DFT results

formula  case  functional  remark  smallest bonded Hf–O distance [angstrom]  longest Hf–O bond length [angstrom]  smallest bonded Hf–F distance [angstrom]  longest Hf–F bond length [angstrom]  Hf–N(ads) bond length [angstrom]
fluorinated m-HfO₂(1̄11) slab with 18.3 F atoms per nm² of surface  surface Hf atom (bonded to 3 O and 5 F, and to N of the adsorbate; 1.6 Å below the adsorbate-free surface's top heavy atom) beside intact adsorbed Hf(NMe2)4, coverage = 0.76/nm2  r2SCAN+rVV10  the surface is metastable, as it has a lower form; a bond of the surface opens  1.99  2.28  2.15  2.59  2.45